Formula  Space group  Case  Functional  Result  measured
BaSn5S6  Pmn21  (311) surface  r2SCAN+rVV10  surface energy σ 0.45 J m⁻²  -
GaAl₄P₅  Cmc2₁, No. 36  -  evGW0 from r2SCAN  lowest direct quasiparticle bandgap at the evGW₀ level 2.96 eV  -
C54 NbSi2  Fddd  (311) surface  r2SCAN  work function 4.41 eV  NbSi2 (P6222): work function 4.19 eV (298 K)
LaAsO  Cmcm, No. 63  -  r2SCAN  V/N 20.2 Å³/atom  -
Cs₂ZnBr₄  Pnma, No. 62  -  r2SCAN+rVV10  modulus of rigidity 7 GPa; Young's modulus 18 GPa  -
SrMgZn2O4  Pmn21  -  r2SCAN, of the electrons alone, at long wavelengths  birefringence magnitude 0.079; index of refraction (n) 1.899  -
Cd2AsI  I-42d  -  r2SCAN+rVV10  E_form -0.35 eV atom⁻¹  -
GaSn₂Bi  I4̄2d, No. 122  -  r2SCAN+rVV10  hyperbolic bandwidth 0.00 eV; chroma √(a*² + b*²) 5; CIELAB L* 73; a* -1; CIE b* -5; minimum plasma energy over polarizations 1.53 eV  -